Computed values

trigonal NaHf$_2$N$_3$ (space group P$\bar{3}$m1), O$_\text{N}$ defect (3-fold site), O doping level: 3.7%; r²SCAN; lattice constant a 3.235 Å; lattice constant c 8.302 Å; mean distance from the doped site to its 3 nearest neighbours 2.180 Å; change in volume per atom -0.376 %
hexagonal Zr$_4$ZnGaC$_2$ (space group P$\bar{6}$m2), Ta$_\text{Zr}$ defect (site 1 of 2), 1-in-16 replacement; r²SCAN; lattice constant a 3.313 Å; lattice constant c 14.16 Å; mean distance from the doped site to its 3 nearest neighbours 2.163 Å; change in volume per atom -1.245 %